compound	symmetry	case	functional	remark	result
rhombohedral Ta4V3C7	R-3m, no. 166	-	DFT-PBEsol	-	density of electronic states g(E) within roughly 0.4 eV on either side of the Fermi level 0.437 states/eV per atom
monoclinic VPtSSe3	Cm, no. 8	2D slab, 1 layer	HSE12s	doubtful: this k-mesh is coarse for a metal	E_vac − E_VBM 6.1 eV
Hf4Ti4C5	R3m	Cl substituting for C (site 3 of 3), 1 in 10	TM	doubtful: it includes the strain energy of another functional's geometry	ΔE_sub 0.5 eV
orthorhombic Mo2CoRh5	Amm2, no. 38	-	MACE-MPA-0 (machine-learned potential)	-	volume per atom 14 Å^3/atom
rhombohedral Fe6IrGa	R-3m, no. 166	v(Fe)^× (next to 4 Fe, 3 Ga and 1 Ir), 32-atom cell	DFT (r2SCAN)	-	average outward displacement of the defect's nearest neighbors -0.082 Å; maximum atomic displacement in the host lattice 0.137 Å
LuNbO4	C2/m	(110) surface, 11.3 Å film	HSE12	-	electron affinity χ 2.1 eV
ScHfZn2	-	(110) film, about 9 Å thick, with Y for the outermost Hf	hybrid DFT (HSE06)	-	calculated band-gap energy 0.0 eV
tetragonal Hf4CuGa	P4/mcc, no. 124	-	PET-OMat-S (machine-learned potential)	without LO-TO splitting	highest-frequency Γ mode without LO–TO splitting 239 cm⁻¹
IrAl3	P63/mmc	-	TM	-	density of electronic states g(E) within roughly 0.4 eV on either side of the Fermi level 0.227 states/eV per atom
hexagonal YPd2Si	P6_3/mmc, no. 194	Pd(i)^×, 32-atom cell, from the pure elements	r2SCAN+SOC	doubtful: it includes the strain energy of another functional's geometry	defect formation enthalpy ΔHf -0.2 eV
kyanite (Al2SiO5)	P-1	Bi substituting for Al (site 4 of 4), 1 in 8	SevenNet-l3i5+D3(BJ) (machine-learned potential)	doubtful: the cell isn't fully relaxed	ΔE_sub 6.9 eV
trigonal BaLa2Cu	P-3m1, no. 164	-	HISS	-	calculated band-gap energy 0.0 eV